DFT results

Q: What does TPSS give for Sr2RuSnO6 (space group I4/m)?
A: The density of states N(E) averaged over approximately E$_F$ ± 0.4 eV is 0.332 states/eV per atom, the spin polarization near the Fermi level is -93.28 % and the largest local magnetic moment (spin contribution) is 1.401 μB.

Task: estimate the GGA-PBEsol result for Na$_3$Fe$_3$NiO$_8$ (sodium iron nickel oxide) (space group #166) (remark: doubtful).
Answer: density of states N(E) averaged over approximately E$_F$ ± 0.4 eV 0.549 states/eV per atom, spin polarization near the Fermi level -93.99 % and largest local magnetic moment (spin contribution) 1.186 μB

Q: What does PBE+SOC give for W3MoTe8 (space group Pm) (at 2 GPa)?
A: The density of states N(E) averaged over approximately E$_F$ ± 0.4 eV is 0.320 states/eV per atom.

Task: estimate the r²SCAN result for In$_2$Ga$_3$AuBi$_6$ intermetallic (space group #156) (in the In$_2$Ga$_3$AuSb$_6$ lattice).
Answer: density of states N(E) averaged over approximately E$_F$ ± 0.4 eV 0.249 states/eV per atom

Q: What does LDA give for NbTiSi4 (space group C2/m) (+1.5% biaxial strain in the (001) plane)?
A: The density of states N(E) averaged over approximately E$_F$ ± 0.4 eV is 0.411 states/eV per atom, the E$_{strained}$ − E$_{unstrained}$ is 5.050 meV atom⁻¹ and the avg. in-plane stress (+ = tension) is 3.822 GPa.

Task: estimate the r²SCAN result for MgP2W2O10 (space group P1).
Answer: density of states N(E) averaged over approximately E$_F$ ± 0.4 eV 0.526 states/eV per atom

Task: estimate the LDA result for Cd$_2$SSe (space group #12) (in the Mn$_2$SSe lattice) (remark: doubtful).
Answer: density of states N(E) averaged over approximately E$_F$ ± 0.4 eV 0.129 states/eV per atom

Q: What does GGA-PBEsol give for WMoN2 (space group P3m1)?
A: The density of states N(E) averaged over approximately E$_F$ ± 0.4 eV is 0.399 states/eV per atom.

Q: What does GGA-PBE give for Ge$_7$C (space group #156) (strained +4.5% in shear between [0001] and [1$\bar{1}$00]) (remark: doubtful)?
A: The density of states N(E) averaged over approximately E$_F$ ± 0.4 eV is 0.122 states/eV per atom.

Q: What does LDA give for TaMo2ReS8 (space group P2/m) (at 3 GPa)?
A: The density of states N(E) averaged over approximately E$_F$ ± 0.4 eV is 0.424 states/eV per atom.

Q: What does GGA-PBEsol give for Na$_2$Hf$_3$Cl$_8$ (sodium hafnium chloride) (space group #166)?
A: The density of states N(E) averaged over approximately E$_F$ ± 0.4 eV is 0.324 states/eV per atom.

Q: What does GGA-PBEsol give for ZrTaCu$_2$ intermetallic (space group #99) ((001) biaxial strain, ε = +2%)?
A: The density of states N(E) averaged over approximately E$_F$ ± 0.4 eV is 0.928 states/eV per atom, the E$_{strained}$ − E$_{unstrained}$ is 2.842 meV atom⁻¹ and the avg. in-plane stress (+ = tension) is 1.240 GPa.

Task: estimate the GGA-PBEsol result for Cu$_9$InSn$_2$ intermetallic (space group #3).
Answer: density of states N(E) averaged over approximately E$_F$ ± 0.4 eV 0.290 states/eV per atom

Task: estimate the GGA-PBEsol result for MoMnZnAl9 (space group P-6m2).
Answer: density of states N(E) averaged over approximately E$_F$ ± 0.4 eV 0.459 states/eV per atom, spin polarization near the Fermi level -11.00 % and largest local magnetic moment (spin contribution) 1.542 μB

Q: What does SCAN give for Nb$_2$WTiO$_8$ (niobium tungsten titanium oxide) (space group #6)?
A: The density of states N(E) averaged over approximately E$_F$ ± 0.4 eV is 0.452 states/eV per atom.

Q: What does GGA-PBE give for FeCo$_6$Pt$_7$ intermetallic (space group #123) (pressure: 5 GPa)?
A: The density of states N(E) averaged over approximately E$_F$ ± 0.4 eV is 1.114 states/eV per atom, the spin polarization near the Fermi level is -57.49 % and the largest local magnetic moment (spin contribution) is 2.944 μB.

Q: What does GGA-PBEsol give for W$_3$MoSi$_8$ (tungsten molybdenum silicide) (space group #10) ((010)-plane biaxial strain: -3.6%, cell clamped out of plane)?
A: The density of states N(E) averaged over approximately E$_F$ ± 0.4 eV is 0.094 states/eV per atom, the E$_{strained}$ − E$_{unstrained}$ is 75.24 meV atom⁻¹ and the avg. in-plane stress (+ = tension) is -27.66 GPa.

Q: What does r²SCAN give for TiHf$_2$NbSe$_8$ (titanium hafnium niobium selenide) (space group #35)?
A: The density of states N(E) averaged over approximately E$_F$ ± 0.4 eV is 0.459 states/eV per atom.

Task: estimate the PBE+D3(BJ) result for WSnS$_4$ (tungsten tin sulfide) (space group #10).
Answer: density of states N(E) averaged over approximately E$_F$ ± 0.4 eV 0.358 states/eV per atom, Voigt–Reuss–Hill shear modulus 29.76 GPa, Young's modulus (Voigt–Reuss–Hill average) 72.04 GPa and ω$_{max}$(Γ) of the simulation cell 358.3 cm^-1

Q: What does WC give for Co3Pt3Al2 (space group Fmmm) (spins alternating (001) planes)?
A: The density of states N(E) averaged over approximately E$_F$ ± 0.4 eV is 1.136 states/eV per atom and the largest local magnetic moment (spin contribution) is 1.164 μB.

Task: estimate the GGA-PBE result for MoWAl$_2$N$_4$ (molybdenum tungsten aluminum nitride) (space group #156) (uniaxial strain ε = +1.5% along [0001]).
Answer: density of states N(E) averaged over approximately E$_F$ ± 0.4 eV 0.575 states/eV per atom

Task: estimate the vdW-DF-cx result for RuNiAl2 (space group I4/mmm).
Answer: density of states N(E) averaged over approximately E$_F$ ± 0.4 eV 0.363 states/eV per atom and energy per atom referenced to the Cmmm atomic arrangement 24.58 meV atom⁻¹

Q: What does GGA-PBE give for Al$_3$In$_3$N$_4$P$_2$ (space group #156) (pressure: 9 GPa)?
A: The density of states N(E) averaged over approximately E$_F$ ± 0.4 eV is 0.098 states/eV per atom.

Task: estimate the LAK result for Mo6SbS8 (space group R-3).
Answer: density of states N(E) averaged over approximately E$_F$ ± 0.4 eV 0.334 states/eV per atom